DFT results

Al substituting for Co at the Σ5 (310)[001] symmetric tilt grain boundary in fluorite CoSi2, solute coverage 1.12 atoms/nm² by r2SCAN + Landauer transport (remark: this method missed its lab check on pure metals' clean boundaries; a lower structure may exist; may not be converged) -> RA_doped − RA_clean 0.15 fΩ m², specific resistance 2.51 fΩ m², average probability of electron reflection 66.6 %, Landauer conductance per unit area 0.2657 ×10¹⁵ S/m²
reaction RuO(PhEt)* → RuO* + PhEt* on Ru(10-11), PhEt: ethylbenzene by RPBE//rev-vdW-DF2 (remark: this method puts whole depositions too far uphill) -> energy of reaction with all species adsorbed separately -0.37 eV
a free-standing (100) film of 4 cation layers cut from tetragonal (P42/nmc) ZrO2, indexed on a 3.6 × 3.6 × 5.2 Å cell, bare by HSE06 on r2SCAN+rVV10 geometries (remark: not checked against measurements; the film left that phase as it relaxed, and what it became depends on the search; the k-mesh can miss a band edge) -> E_vac − E_VBM averaged over both surfaces 6.83 eV, electron affinity averaged over both surfaces 1.76 eV, calculated energy gap (counting any surface states) 5.08 eV
monoclinic Ga2O3, H interstitial, at the energy minimum of the migration path by PBEsol (remark: not checked against measurements) -> relaxation volume ΔV_rel of the +1 charge state, Fermi energy at the valence band edge 2.6 Å^3, trace of the relaxation volume tensor for q = +1, EF at the CBM 9.9 Å^3
zinc-blende InSb (F-43m), interstitial Zn by r2SCAN+rVV10 -> Bader charge of the Zn atom in charge state +2 0.37 e
β-Si3N4 (P63/m), Fe migration by the interstitial mechanism, path: the lowest for long-range travel along one line, charge +1 by HSE06 (remark: the supercell may bias an open shell's anisotropy; not checked against measurements) -> dE_m/dε for in-plane biaxial strain, (001) plane (ε > 0 in tension) -44 meV/%, min. dE_m/dε over orientations (uniaxial stress ∥ [100], tensile ε > 0) -45 meV/%, largest (most positive) strain coefficient of the migration energy among orientations, under uniaxial tension along [100] 13 meV/%
initially bare Cu(110), after adsorbing 5.6 F per nm², reaction 1/2 F2(g) → F(surface), 0.72 nm² cell by rev-vdW-DF2//r2SCAN+rVV10 (remark: r2SCAN+rVV10 missed its lab check) -> integral reaction energy at this coverage, averaged from zero coverage -3.10 eV, coverage-averaged reaction energy, 2.8 nm⁻² → this coverage -3.06 eV
CHCCHC* dissociation into CHCCH* and C* on Ir(111) by harmonic transition-state theory on RPBE//rev-vdW-DF2 -> log10(k1/s⁻¹), forward step, T = 200 °C -3.1, log10(k1/s⁻¹), forward step, T = 300 °C -0.2, log10(k1/s⁻¹), forward step, T = 400 °C 1.8, log10 of the backward rate constant in site⁻¹ s⁻¹ at 300 °C and unit coverages 0.8
α-cristobalite SiO2(101) surface with 4.9 single silanol groups per nm², C atom (in C6H15HfO3; bonded to 2 H, O and C; one of 3 alike) of the adsorbed product of the step O-H* + Hf(OEt)4 → O-Hf(OEt)3* + EtOH, areal coverage of 0.61 per square nanometer by r2SCAN ΔSCF on r2SCAN+rVV10 geometries (remark: its lab check passed, but had no case like this; the product may have lower forms) -> C 1s binding energy (referenced to the vacuum level of the adsorbate-free surface, calibrated to one measured line) 291.74 eV
gas-phase reaction [Be(NMe2)2]2 → 2 Be(NMe2)2 by ωB97M(2)//PBE0-D3(BJ) (remark: not checked against measurements) -> ΔH_diss at 298 K 225.1 kJ mol⁻¹
gaseous YCp2⁻, singlet, anion of: bis(cyclopentadienyl)yttrium by ωB97M-V//ωB97X-D3(BJ) (remark: spin-contaminated) -> E(triplet) − E(singlet) 0.22 eV
diamond cubic Si (Fd-3m), Fe interstitial, charge +1, spin 3/2, about C3v symmetry, nucleus: Si with 4 Si at 2.35 to 2.36 Å, 4.56 Å from the atom with the most spin, mean of 3 alike by HSE06 (remark: the isotropic part lacks core polarization) -> ²⁹Si HFC Axx (principal value of smallest magnitude) -2.49 MHz, ²⁹Si hyperfine parameter A2 (principal values ordered by magnitude) -2.58 MHz, ²⁹Si HF tensor principal value Aii (largest in magnitude) -3.72 MHz
diamond (C), La on a lattice site, defect charge of -1 by HSE06 (remark: from a small supercell, whose images affect the defect strongly) -> direction-independent on-site spring constant k of lanthanum 35.1 eV/Å²
intermediate in the aqueous cleavage of the Si-Si bond of Si(SiH3)F2-SiH3 (a cluster model of silicon) by H3PO4, 3 further explicit waters, etchant at 1 mol/L, associative path; at this point: adduct by B3LYP-D4/C-PCM -> Si–Si distance to the leaving group 2.351 angstrom, new-bond length d(Si–O) 1.721 angstrom, angle subtended at the central atom by the added group and the leaving group 117 deg
silicon replacing one nickel atom 4.0 Å beneath the NiSi(111) surface terminated by nickel and silicon, indices refer to a cell with b < a < c by rev-vdW-DF2 -> vertical position of Si above the clean surface's outermost atoms -3.95 angstrom, Si off-centering distance 0.08 angstrom, distance from the Si atom to its nearest Si neighbor 2.41 angstrom, distance from the silicon atom to its nearest nickel neighbor 2.53 angstrom, partial charge on Si from Bader analysis 0.12 e, greatest distance moved by a host atom 0.21 angstrom
[Co(NO3)(H2O)5]+ in water, octahedral, quartet, ligand bound by 1 O; ligand, in any protonation state: nitrate by ωB97M-V/SMD//B3LYP-D4 with no outer waters -> Co charge in Knizia's intrinsic atomic orbital scheme 1.43 e, intrinsic atomic orbital (IAO) charge of the NO3 ligand -0.84 e, mean IAO partial charge on the H₂O ligands 0.08 e, IAO charge on the most positive H 0.436 e, net spin population (α − β) on Co 2.80